Simulation summary

## gas-phase reaction Hf(NMe2)4 + NH3 → Hf(NH2)(NMe2)3 + HNMe2
transition-state theory on PBE0-D3(BJ) results
remark: not checked against measurements; the saddle lies below the separated products; the barrier from the reactants' complex may be much higher
log10 of the rate per molecule in s⁻¹ under 100 Pa of the co-reactant (200 °C): 0.4
log10 of the rate per molecule in s⁻¹ under 100 Pa of the co-reactant (300 °C): 0.7
log10 of the rate per molecule in s⁻¹ under 100 Pa of the co-reactant (400 °C): 0.9

## gaseous ReO2F, name: fluorodioxorhenium
ωB97M-V//ωB97X-D3(BJ) results
change in the cation's energy on relaxing from the neutral's geometry: -0.14 eV
change in the anion's energy on relaxing from the neutral's geometry: -0.32 eV

## Σ53 (6-41)[11-2] symmetric tilt grain boundary in fcc Al
RPBE results
remark: not checked against measurements
work of separation: 1.38 J/m²

## h-boron nitride, point defect As_B, in the growth that favours it most, with chemical potentials relative to the elements of 0 eV for As and -1.77 eV for B
r2SCAN+rVV10 with HSE06 band edges results
remark: not converged with the cell's size; not checked against measurements
formation energy with Fermi level at valence band top (charge +1): 2.51 eV
formation energy with Fermi level at valence band top (charge 0): 3.37 eV
formation energy with Fermi level at valence band top (charge -1): 8.79 eV
formation energy with Fermi level at valence band top (charge -2): 13.61 eV
formation energy with Fermi level in mid gap: 3.37 eV

## (11-26)[1-100] symmetric tilt GB in hcp Os
DFT-r2SCAN results
remark: this method missed its lab check
grain boundary energy: 2.413 J/m²
excess volume per area: 0.32 Å

## amorphous In-Ga oxide (In:Ga = 1:1), In atom (bonded to 5 O; 2.71 Å from the defect) at interstitial H (charge -1; as a hydroxyl; nearest metals Ga at 2.3 Å, In at 2.5 Å, In at 2.7 Å, In at 2.7 Å and In at 2.9 Å)
DFT-r2SCAN results
remark: such values missed their lab check, which had only other elements; a learned potential made the glass; metals trap two of the electrons, and in HSE06 such forms are almost never as stable as charge +1
quadrupole coupling C_Q of ¹¹⁵In: -194 MHz
field-gradient asymmetry η: 0.88

## NiSi (nickel monosilicide) [Pnma], isolated 0.77 nm thick (100) slab, 12 atomic layers, both faces Si-terminated and cut 0.87 Å above the next Ni layer, with 5.4 O atoms/nm² adsorbed in an ordered layer on the top face
PBEsol on rescaled r2SCAN geometries results
density of states at the Fermi level (per atom of the conductor): 0.411 states/(eV atom)

## gas-phase reaction ZnMe(dmp) → ZnMe + dmp, dmp: 3-dimethylaminopropyl
ωB97M(2)//PBE0-D3(BJ) results
remark: not checked against measurements
bond dissociation enthalpy at 298 K: 337.2 kJ/mol

## CNH2 adsorbed on Si-terminated Mo5Si3(110)
rev-vdW-DF2 results
remark: this method missed its lab check
formation energy (against CH4(g), NH3(g) and H2(g)): 0.87 eV

## an O vacancy in amorphous Ga2O3, mean over 26 sites with 3 Ga around the O site, Fermi level at the conduction band minimum, against ½O2
DFT-HSE06 results
remark: a learned potential made the glass; not checked against measurements
formation energy (charge 0): 3.98 eV

## Si2N2O (disilicon dinitride oxide) [Cmc2_1], point defect B_Si, charge +1, spin 1, about C1 symmetry, nucleus: O with 1 B at 1.42 Å and 1 Si at 1.64 Å, 2.49 Å from the atom with the most spin
PBEsol on HSE06 geometries results
isotropic ¹⁷O hyperfine coupling a: -8.37 MHz
axial ¹⁷O hyperfine coupling b (A∥ = a + 2b): 4.60 MHz
quadrupole coupling eQVzz/h of ¹⁷O: -5.70 MHz
net spin on the atom (in its Voronoi cell): 0.112 electrons

## bond cleavage in CH3Cl* yielding CH3* + Cl* on ε-TaN(10-11) terminated by N atoms
optB88-vdW//rev-vdW-DF2 results
remark: not checked against measurements
reaction energy (each species adsorbed separately): -2.58 eV

## amorphous oxide with a metal composition of In:Ga:Zn = 4:1:1, In atom (neighbours O at 2.03, 2.06, 2.11, 2.18 and 2.28 Å; nearest metal Ga at 3.30 Å; 2.76 Å from the defect) at interstitial H (charge +1; as a hydroxyl; nearest metals In at 2.7 Å, Ga at 2.7 Å, In at 2.7 Å, In at 2.8 Å and In at 2.9 Å)
LAK on r2SCAN geometries results
remark: such values missed their lab check, which had only other elements; a learned potential made the glass
quadrupole coupling C_Q of ¹¹⁵In: 206 MHz
field-gradient asymmetry η: 0.68

## V_O in amorphous In-Zn-O (In:Zn = 1:2 at. ratio), Fermi level at the conduction band minimum, against ½O2
HISS results
remark: a learned potential made the glass; not checked against measurements; some of its traps are shallow in r2SCAN, and may ionise in a larger cell
standard deviation over sites of the formation energy (charge 0): 0.38 eV

## 3C-SiC (space group F-43m) doped with 1.5×10²¹ cm⁻³ As occupying 3.12% of the Si sites, periodic array of neutral dopants, at the undoped r2SCAN lattice, no spin-orbit coupling
DFT-r2SCAN results
remark: not checked against measurements
Fermi level above the conduction band edge (undoped host with as many electrons in jellium): 0.644 eV

## the gas-phase reaction Ti(CH3CH(CH3)O)4 → Ti(CH3CH(CH3)O)3(CH3) + CH3CHO
ωB97M-V//PBE0-D3(BJ) results
remark: this method missed its lab check on main-group barriers
activation enthalpy at 298 K (one step): 228.7 kJ/mol

## gas-phase electron-impact dissociative ionization e + SbFBr2 → SbBr2⁺ + F + 2e
ωB97M-V//ωB97X-D3(BJ) results
remark: not checked against measurements
thermochemical threshold energy at 0 K: 12.65 eV

## gas-phase ion-pair formation e⁻ + APTES → CH3CH2OSi(CH2CH2)(OCH2CH3)2⁻ (rearranged) + CH2NH2⁺ + e⁻, parent molecule: (3-aminopropyl)triethoxysilane
PBE0-D3(BJ)//ωB97X-D3(BJ) results
remark: not checked against measurements
thermochemical threshold energy at 0 K: 9.07 eV

## reactant complex of the gas-phase reaction Hf(CH3O)3Cp + Si(OH)(CH3)(OSiH3)2 → Hf(OSi(CH3)(OSiH3)2)(CH3O)3 + CpH, singlet; second reactant: a molecular model of a silanol beside a methyl; surface modeled: a low-k organosilicate
PW6B95-D3(BJ)//ωB97X-D3(BJ) results
remark: not checked against measurements
enthalpy at 298 K relative to the separated reactants: -62.6 kJ/mol

## SiHBr(ads) → SiBr(ads) + H(ads) on Si-terminated tetragonal MoSi2(112)
r2SCAN+rVV10//rev-vdW-DF2 results
remark: not checked against measurements; the surface itself rearranges
reaction energy (each species adsorbed separately): -0.19 eV

## AlN(0001) with 75% F coverage relative to the top-layer Al sites, surface Al atom (bonded to F and 3 N; 1.7 Å below the adsorbate-free surface's top heavy atom; one of 2 alike) beside intact adsorbed HfCl4, coverage 1.00 per nm²
r2SCAN on r2SCAN+rVV10 geometries results
remark: the slab has an unscreened polarization field; a bond of the surface opens
Bader charge of Al (ground state): 2.43 e
Bader charge of Al (with the core hole, counting its charge): 2.77 e
range of the initial-state Al 2p3/2 shifts over the like atoms (highest less lowest): 0.54 eV

## addition WO2Cl2(g) + BCl3(g) → WO(BCl2O)Cl3(g)
r2SCAN-D4 on a saddle from the learned potential OrbMol-v2 results
remark: not checked against measurements; DFT didn't confirm this saddle
transition-state electronic energy relative to the separated reactants (singlet path): -6.2 kJ/mol

## unimolecular decomposition SbF3⁻ → F⁻ + SbF2 in vacuum
ωB97M-V//ωB97X-D3(BJ) results
remark: not checked against measurements
dissociation energy at 0 K: 2.62 eV

## InGaZnO4 (R3m) containing 1.4×10²¹ cm⁻³ of Al_Zn defects (11.1% of Zn sites), crystal with Ga and Zn in separate layers, periodic array of neutral dopants, at the undoped r2SCAN lattice, no spin-orbit coupling
HSE06 on r2SCAN geometries results
remark: this method missed its lab check
theoretical change in the band gap on doping (between the host-like band edges): -0.055 eV

## gaseous SiF2Cl, name: chlorodifluorosilyl radical
ωB97X-D3(BJ) results
Si-F distance (center to ligand): 1.590 Å
Si-Cl distance: 2.035 Å
Cl-Si-F angle: 109 degrees
F-Si-F angle: 107 degrees

## the gas-phase ion-pair formation e⁻ + GeH2(NMe2) → GeH(NMe2)⁺ + H⁻ + e⁻
ωB97M-V//ωB97X-D3(BJ) results
remark: not checked against measurements
thermochemical threshold energy at 0 K: 9.21 eV

## a-In-Ga-O (cation ratio In:Ga = 3:1), O atom (bonded to 2 In and 1 Ga at 1.85 to 2.26 Å), defect-free, quenched sample 3
DFT-r2SCAN results
remark: such values missed their lab check; a learned potential made the glass
quadrupole coupling C_Q of ¹⁷O: -3.00 MHz
field-gradient asymmetry η: 0.73

## H-terminated Si0.5Ge0.5(100)-(2×1) (one H per dimer atom), reaction Si-H* + SiHCl3 → Si-Cl* + SiH2Cl2, 1.22 nm² cell
r2SCAN+rVV10 results
remark: one random arrangement of the alloy
length of the new Si-Cl bond in the product: 2.08 Å

## clean (111) surface of copper, reaction Ru(EtCp)2 → C14H17Ru* + H* (by C-H scission; Ru(EtCp)2 = bis(ethylcyclopentadienyl)ruthenium) at a full inhibitor layer of HCOOH (bound by HCOOH → CHO2* + ½ H2; 6.7 per nm²), 1.48 nm² cell, gas at 10 Pa
transition-state theory on rev-vdW-DF2//r2SCAN+rVV10 results
remark: not checked against measurements; an unconfirmed saddle; assumes that the H is carried off; the inhibitors move aside, over an unknown barrier; with estimated vibrations
log10 of the net rate per site in s⁻¹, ignoring competing reactions (150 °C): -21.0
log10 of the net rate per site in s⁻¹, ignoring competing reactions (250 °C): -17.1
log10 of the net rate per site in s⁻¹, ignoring competing reactions (350 °C): -14.4

## methylated a-SiO2 representing SiOCH, with surface densities of 2.8 nm⁻² for Si-CH3 and 1.4 nm⁻² for OH, reaction O-H* + Ir(acac)3 → O-Ir(acac)2* + Hacac (Ir(acac)3 = tris(acetylacetonato)iridium) at a full inhibitor layer of (dimethylamino)trimethylsilane (bound by SiMe3(NMe2) + H* → SiC3H9* + C2H7N; 0.7 per nm²), 1.45 nm² cell
r2SCAN+rVV10 results
remark: not checked against measurements; crowded by its periodic images; one patch of a glass that a learned potential made; the slab may have a lower form
activation barrier (from the adsorbed state): 2.44 eV

## amorphous Si4O5N2, reaction Si-O + H2O → Si-OH + H-O of one molecule with one Si-O bond, at one 1.67 Å bond picked for a low product, with the attacked Si bonded to 3 O and 1 N, and the leaving O to 2 Si at an angle of 91° to the bond
transition-state theory on r2SCAN+rVV10 results
remark: not checked against measurements; a learned potential made the glass; may be several orders of magnitude too high; the highest of 3 saddles; rough, as the saddle's unstable mode wasn't resolved; no tunnelling or back reaction
log10 of the rate constant in s⁻¹ (once the molecule is beside the bond, 25 °C): -7.2
log10 of the rate per bond in s⁻¹ (in equilibrium with the gas at 1 bar, 25 °C): -7.2

## single gas-phase pair of neutral F and W atoms, lowest electronic state found, relative to the separate atoms
scalar-relativistic PBE0 results
remark: not checked against measurements
interaction energy (0.2 Å apart): 10379.8 eV
interaction energy (0.25 Å apart): 6367.9 eV
interaction energy (0.3 Å apart): 4113.0 eV
interaction energy (0.35 Å apart): 2729.8 eV
interaction energy (0.4 Å apart): 1877.0 eV
interaction energy (0.45 Å apart): 1332.5 eV